DFT results

Q: What does PBEsol give for SrTaIr2Al (I-4m2)?
A: The lowest Γ-point phonon frequency excluding acoustic modes (imaginary reported as negative) is 116.7 cm⁻¹, the ab-plane electron-phonon resistivity at room temperature is 41.44 μΩ-cm, the phonon-limited electrical resistivity ρ_c at room temperature is 47.78 μΩ-cm, the λ_e-ph is 0.421 and the electron mean free path λ (300 K) is 4.153 nm.

Task: estimate the PBEsol result for PdPt5 (C2/m).
Answer: lowest Γ-point phonon frequency excluding acoustic modes (imaginary reported as negative) 71.49 cm⁻¹

Q: What does PET-MAD-S 1.6 (machine-learned potential) give for AlBNSb (Pmm2)?
A: The lowest Γ-point phonon frequency excluding acoustic modes (imaginary reported as negative) is 120.0 cm⁻¹.

Task: estimate the PET-MAD-S 1.6 (machine-learned potential) result for LiScRhSb (F-43m).
Answer: lowest Γ-point phonon frequency excluding acoustic modes (imaginary reported as negative) 132.7 cm⁻¹

Q: What does PET-OMat-S (machine-learned potential) give for NiAu7 (Fm-3m)?
A: The lowest Γ-point phonon frequency excluding acoustic modes (imaginary reported as negative) is 32.64 cm⁻¹.

Task: estimate the PBEsol result for RbKTe5 (Cm).
Answer: lowest Γ-point phonon frequency excluding acoustic modes (imaginary reported as negative) 41.83 cm⁻¹

Q: What does WC give for TiMnCoGe (F-43m)?
A: The lowest Γ-point phonon frequency excluding acoustic modes (imaginary reported as negative) is 234.5 cm⁻¹.

Task: estimate the PBEsol result for NaLa2TaO6 (P21/c) (-1.6% biaxial strain in the (010) plane).
Answer: lowest Γ-point phonon frequency excluding acoustic modes (imaginary reported as negative) 62.16 cm⁻¹, ε_∞ (isotropic average) 4.590 and directionally averaged long-wavelength refractive index 2.143

Q: What does rigid-ion Morse (force field) give for delafossite CuAlO2 (R-3m)?
A: The lowest Γ-point phonon frequency excluding acoustic modes (imaginary reported as negative) is -82.76 cm⁻¹.

Q: What does CHGNet 0.3.0+D3(BJ) (machine-learned potential) give for CuGaI4 (I-4) (remark: doubtful: it relaxed to a cell whose proportions differ from the given one's by over 8%)?
A: The lowest Γ-point phonon frequency excluding acoustic modes (imaginary reported as negative) is 28.10 cm⁻¹.

Task: estimate the PET-OMAD-S (machine-learned potential) result for CaCu2Ga3 (P6/mmm).
Answer: lowest Γ-point phonon frequency excluding acoustic modes (imaginary reported as negative) 55.14 cm⁻¹

Q: What does PET-OMat-S (machine-learned potential) give for SrCuBi (P-6m2)?
A: The lowest Γ-point phonon frequency excluding acoustic modes (imaginary reported as negative) is 54.78 cm⁻¹.